DFT results

harmonic transition-state theory on RPBE//rev-vdW-DF2 gives the bond scission of adsorbed BHF2 that gives BHF* and F* on tungsten (110) a log10 of the forward rate constant in s⁻¹ (200 °C) of 10.9, a log10 of the forward rate constant in s⁻¹ (300 °C) of 11.3, a log10 of the forward rate constant in s⁻¹ (400 °C) of 11.6, a log10 of the backward rate constant in s⁻¹ (300 °C, per site at unit coverages) of 7.1 and a log10 of the reaction probability per collision from the gas (300 °C) of -0.6.
HSE06 on r2SCAN+rVV10 geometries predicts that calcium replacing hafnium paired with a vacancy of oxygen at the 180-degree domain wall on (010) in polar orthorhombic (Pca21) Hf0.5Zr0.5O2 (Pbca-like wall with tetragonal mode reversed and polar layers in registry, layered cation order along c, q = 0, defect pair at (0, 0, 0) and (0.25, -0.25, 0.25) in the nonpolar parent cell, 3-fold coordinated O site, one pair per 53 Å² of wall, wall motion with O passing through the cation plane) (remark: not checked against measurements) has a barrier for the wall to step through the defect (easier direction) of 0.947 eV, a barrier for the wall to step through the defect (harder direction) of 1.045 eV, a highest overall climb for the wall to pass the defect (easier direction) of 0.960 eV, a highest overall climb for the wall to pass the defect (harder direction) of 1.045 eV and a barrier for the same area of wall without the defect of 0.849 eV.
r²SCAN predicts that a freestanding 1.12 nm thick membrane with (110) surface orientation, made of Mo in Im-3m (5 layers of atoms, upper face decorated with ordered hydrogen adatoms (7.1 nm⁻²), J ∥ [001], T = 300 K) (remark: not checked against measurements) has a ballistic conductance per width of 15.8 G₀/nm, a ballistic conductance per cross-sectional area of 1.10 ×10¹⁵ S/m², a ratio to the bulk's ballistic conductance per area of 0.893, a ratio to the bulk's conductivity (at the same constant relaxation time) of 0.676 and a ratio to the clean film's ballistic conductance (along the same crystal direction) of 0.809.
LAK gives the barium nickel germanide BaNi2Ge2 in I4/mmm (r2SCAN-relaxed structure) a ballistic conductance per area (across the (001) plane) of 0.260 ×10¹⁵ S/m², a ballistic conductance per area (across the (100) plane) of 0.642 ×10¹⁵ S/m², a ballistic conductance per area (across the (110) plane) of 0.593 ×10¹⁵ S/m², a ballistic conductance per area (across the (101) plane) of 0.638 ×10¹⁵ S/m² and a ballistic conductance per area (across the (111) plane) of 0.595 ×10¹⁵ S/m².
PBEsol on rescaled r2SCAN geometries gives a freestanding 0.76 nm thick membrane with (10-10) surface orientation, made of tungsten carbide WC in P-6m2 (asymmetric slab of 6 atomic layers, C-terminated top surface) (remark: a lower magnetic state may have been missed; functionals differ widely on its moments) a largest atomic magnetic moment of 0.00 μB.
RPBE//rev-vdW-DF2 gives H loss from CH2OH* to give CHOH* and H* on Si-terminated C49-TiSi2(021) (a axis shortest, b axis longest) (remark: not checked against measurements) a reaction energy (each species adsorbed separately) of 0.77 eV.
HISS gives an O vacancy in amorphous InGaZnO4 of low density (5.53 g/cm³) (mean over samples, Fermi level at the conduction band minimum, against ½O2) (remark: a learned potential made the glass; not checked against measurements) a lowest formation energy plus long-range migration barrier (charge +2) of 5.04 eV.
RPBE//rev-vdW-DF2 gives Mo(cyclo[CCHCHCHCH]) adsorbed on Si-terminated hexagonal MoSi2(10-11) (remark: the same calculation in rev-vdW-DF2 missed its lab check) a formation energy (against Mo(s), CH4(g) and H2(g)) of 5.92 eV.
HSE06+D3(BJ)//r2SCAN+rVV10 gives a 6-atom Pt cluster on Si(111), with one CH3 on each top Si atom (unreacted with the surface) (remark: the same calculation in r2SCAN+rVV10 missed its lab check; may include a change of the surface itself; a larger cell may hold a lower, longer shape; rests on an intact structure that is metastable against reacting with the surface; the program warned about an electronic state) an energy of the heaped or upright form less the flat-lying form of -1.16 eV.
DD-r2SCAN predicts that substitutional copper in Ge (total spin moment of 2 μB in the -1 charge state and 1 μB in the -2 charge state) (remark: the spin is unsure; depends on the cell's size; from an extrapolated curve; such barriers missed their lab check, and real ones can be far lower) has a classical capture barrier from the configuration-coordinate curves (electron capture at charge -1) of 0.27 eV and a classical capture barrier from the configuration-coordinate curves (hole capture at charge -2) of 1.04 eV.
scalar-relativistic PBE0 gives a single gas-phase pair of neutral Al and Cu atoms (lowest potential curve found, separated-atom asymptote set to zero) (remark: not checked against measurements) an interaction energy (1.1 Å apart) of 33.81 eV, an interaction energy (1.2 Å apart) of 21.45 eV, an interaction energy (1.3 Å apart) of 13.70 eV, an interaction energy (1.4 Å apart) of 8.647 eV, an interaction energy (1.5 Å apart) of 5.092 eV and an interaction energy (1.6 Å apart) of 2.620 eV.
r2SCAN ΔSCF on r2SCAN+rVV10 geometries gives a surface Ge atom (bonded to 2 Si and Ge; level with the surface's top heavy atom; one of 2 alike) of bare Si0.5Ge0.5(100), with buckled dimers (p(2×2)) (remark: one random arrangement of the alloy; a 3p hole stands in for the 3d one) a core-level Ge 3d5/2 binding energy (from the vacuum level, calibrated to one measured line) of 33.38 eV, a core-level Ge 3d5/2 binding-energy shift (relative to the substrate's own line) of -0.54 eV, an initial-state part of the Ge 3d5/2 shift (relative to the substrate's own line) of -0.55 eV and a final-state (screening) part of the Ge 3d5/2 shift (relative to the substrate's own line) of 0.01 eV.
PBEsol on r2SCAN+rVV10 geometries predicts that a free-standing (112) film of 6 cation layers cut from anatase (I41/amd) TiO2 (with 1 × (O replaced by 2 F) on each face per 29 Å² cell) (remark: not checked against measurements) has a surface energy (mean of both faces, relative to the crystal and free HF and H2O at 0 K) of 0.07 J/m2, an energy change from the bare film (per O replaced by 2 F, taking up HF and giving off H2O, negative if favorable) of -1.469 eV and a magnitude of the difference between its faces' vacuum levels of 0.01 eV.
transition-state theory on rev-vdW-DF2//r2SCAN+rVV10 (no better than guessing on published processes) predicts that the initial uptake of (cyclopentadienyl)tris(dimethylamido)hafnium after the inhibitor butyl(dimethylamino)dimethylsilane (100 Pa; a layer with a one-molecule gap in each cell wherever it stays) on bare W(110) versus amorphous SiO2 with 4.1 OH per nm² (precursor at 10 Pa) (remark: this method missed its lab check on sticking probabilities; first steps on ideal surfaces, not a film's selectivity; one patch of a glass that a learned potential made; the slab has a lower form; this approach missed its lab check on selectivity; uptake on SiO2 may be too high; uptake on W(110) is rough) has a log10 of the uptake rate on W(110) over that on SiO2 (150 °C) of -2.3, a log10 of the uptake rate on W(110) over that on SiO2 (250 °C) of -3.6 and a log10 of the uptake rate on W(110) over that on SiO2 (350 °C) of -3.8.
PBE0-D3(BJ) on r2SCAN+rVV10 geometries gives one Kr atom in SiO2 in non-crystalline form (at one cell's limiting aperture, a ring window of 8 Si and 8 O atoms, centered 2.05 Å from the closest atom of the undeformed glass, nearest contact Kr–O 2.69 Å) (remark: not checked against measurements; a learned potential made the glass) a barrier to permeation (highest point of the easiest path through the glass, relative to the free gas) of 1.62 eV and a barrier to diffusion (highest point of the easiest path through the glass, relative to the lowest site) of 1.93 eV.
HSE06 on r2SCAN geometries gives β-Ga2O3 (C2/m) with Ce on 4.17% of the Ga sites (1.6×10²¹ cm⁻³) (periodic array of neutral dopants, site beside 6 O, at the undoped r2SCAN lattice, site symmetry m, no spin-orbit coupling) (remark: not checked against measurements) a magnetic moment per dopant of 1 μB, a magnetic moment on Ce of 0.93 μB and a magnetic moment on Ce's neighbors of -0.02 μB.
HSE06 at r2SCAN's lattice gives the aluminum–hydrogen complex (Al_Y–H_i) in cubic Y2O3 (charge state +1, C1 symmetry) (remark: the structure may be metastable in r2SCAN) a bond length H-O (at the defect) of 0.980 Å, a distance H···O (to the nearest acceptor that the defect's H faces) of 1.842 Å and a mean distance from Al to 4 O neighbours (for the defect's Al) of 1.836 Å.
r2SCAN+rVV10 predicts that pseudomorphic cobalt on gold (110) (remark: this method missed its lab check on wetting; two layers have merged into one denser, buckled layer; the reference is hcp Co, though this method puts fcc lower) has an energy per atom to add monolayer 3 from the unstrained bulk metal of -0.12 eV and an energy to add 2 monolayers together from the unstrained bulk metal, per cell with one atom in each of 1.64 eV.
r²SCAN gives an O atom (bonded to 3 In and 1 Zn; 3.37 Å from the defect) at an O vacancy (charge +2; the missing O was bonded to 1 In and 2 Ga; nearest metals Ga at 2.3 Å, In at 2.5 Å, Ga at 2.6 Å, In at 3.1 Å and In at 3.6 Å) in amorphous multicomponent oxide with In, Ga and Zn cations in a mole ratio of 2:1:1 (remark: such values missed their lab check; a learned potential made the glass) a quadrupole coupling C_Q of ¹⁷O of -3.53 MHz and a field-gradient asymmetry η of 0.61.
r2SCAN+rVV10 gives a loss peak (mostly the C-H stretch of CH2 bonded to C and three Ru; the lower in wavenumber of 2 such) in the infrared difference spectrum (after less before, reacting groups only, field normal to the surface, 20 cm-1 line width) of the step Et* + H* → C2H6 (earlier: C2H6 dissociates at a bond to H) on bare Ru(0001) (1.0 nm² cell) (remark: not checked against measurements; the product may have lower forms) an infrared intensity lost (per cell, as that of one line of the same height) of 4.0 km/mol.
HSE gives platinum on the silicon site in β-Si3N4 in P63/m (atoms exchanged with reservoirs of the pure elements) (remark: a hybrid suits this metal reservoir poorly; not checked against measurements) a formation energy with Fermi level at valence band top (charge -3) of 17.82 eV and a formation energy with Fermi level at valence band top (charge -4) of 22.17 eV.
GGA-PBEsol predicts that Sc-doped rutile TiO2 with 2 Sc replacing Ti and 1 O vacancy per 8 formula units (coherent epitaxial (101) film on RuO2, most stable of the arrangements tested, P1 structure) (remark: not checked against measurements) has a strain energy relative to the stress-free cell of 52.9 meV per formula unit, a mean in-plane stress (positive if tensile) of -9.0 GPa, a strain imposed on the film's plane through the basal lattice constant (positive if tensile) of -3.88 % and a strain imposed on the film's plane through lattice constant c (positive if tensile) of 1.66 %.
r²SCAN predicts that an In atom (bonded to 6 O; 3.93 Å from the defect) at interstitial H (charge +1; as a hydroxyl; nearest metals Ga at 2.5 Å, Ga at 2.6 Å, Ga at 2.6 Å, In at 2.8 Å and In at 2.9 Å) in amorphous indium gallium oxide with an atomic In:Ga ratio of 2:1 (remark: not checked against measurements; a learned potential made the glass; without the cell's charged background, about 0.2 eV higher per unit of positive charge; with the core hole its sign may differ) has an initial-state In 1s binding-energy shift (relative to its element's mean in the defect-free film) of 0.09 eV and an initial-state In 1s binding-energy shift (relative to the same atom without the defect) of -0.05 eV.
scalar-relativistic MP2 predicts that a single gas-phase pair of neutral Mg and Ge atoms (lowest potential curve found, separated-atom asymptote set to zero) (remark: not checked against measurements) has an interaction energy (0.5 Å apart) of 768.2 eV, an interaction energy (0.6 Å apart) of 453.9 eV, an interaction energy (0.7 Å apart) of 270.1 eV, an interaction energy (0.8 Å apart) of 160.5 eV, an interaction energy (0.9 Å apart) of 98.43 eV and an interaction energy (1 Å apart) of 62.94 eV.
GGA-PBEsol predicts that wurtzite AlN doped with 16.7% B on the cation sites (stress-free, Al40B8N48 SQS supercell, one configuration) (remark: the same calculation in r2SCAN+rVV10 missed its lab check) has an electromechanical coupling kt² of 5.1 %.
HISS gives interstitial carbon in monoclinic HfO2 (total spin moment of 0 μB in the +2 charge state and 1 μB in the +1 charge state) (remark: the host also self-traps holes; such values missed their lab check) an emission width at 0 K (hole capture at charge +1) of 0.70 eV.
rev-vdW-DF2 predicts that the reaction Mo(N(CH3)2)2(NH2)* → Mo(N(CH3)2)2(NH)* + H* on Mo/N-terminated β-Mo2N(001) (remark: this method missed its lab check) has an activation barrier from the adsorbed reactant of 1.10 eV.
RPBE gives Ni substituting for Co at the basal ⟨a⟩ edge dislocation in Co in P63/mmc (b = 1/3⟨11-20⟩, line direction ⟨1-100⟩, slip plane (0001), one defect per 8.7 Å of dislocation line) a distance from Ni to its nearest atom (in the bulk) of 2.5 Å, a Löwdin charge of Ni (in the bulk) of 0.23 e and a Hirshfeld moment of Ni (in the bulk) of 0.71 μB.
HSE gives free-standing 2H-MoSe2 monolayer with Fe at the Mo site (remark: r2SCAN+rVV10 and HSE06 give different structures; such sites, shapes and spins missed their lab check) a distance from the Fe atom to its nearest neighbour, Se (charge 0) of 2.45 Å and a Bader charge of the Fe atom (charge 0) of 0.92 e.
r2SCAN ΔSCF gives an O atom (neighbours Ga at 1.84 Å (which has 4 O), Zn at 1.95 Å (4 O), Ga at 1.98 Å (5 O)) in amorphous In-Ga-Zn oxide (In:Ga:Zn = 1:2:1) (defect-free, quenched sample 4) (remark: not checked against measurements; a learned potential made the glass) a core-level O 1s binding-energy shift (relative to its element's mean in the defect-free film) of -0.03 eV.
PBEsol ΔSCF on r2SCAN+rVV10 geometries gives a Cl atom (in C2H6ClSi; bonded to Si, and to Ga of the surface) of reacted SiMe3Cl (split into C2H6ClSi (on Ga and N) and CH3 (on Ga)) on bare GaN(10-10) (coverage 1.01 per nm²) (remark: not checked against measurements; other products may be lower) a core-level Cl 2p3/2 binding-energy shift (relative to Cl bonded to Si in gaseous SiMe3Cl) of -0.11 eV.
transition-state theory on rev-vdW-DF2//r2SCAN+rVV10 predicts that the reaction phenol → OPh* + H* (by O-H scission) on amorphous Al2O3 with 7.2 OH per nm² (1.11 nm² cell, gas at 10 Pa) (remark: this method missed its lab check on sticking probabilities; a lower path may exist; includes a surface proton's move; one patch of a glass that a learned potential made; the slab has a lower form; with estimated vibrations) has a log10 of the rate constant of the reaction from the adsorbed state in s⁻¹ (250 °C) of 6.1.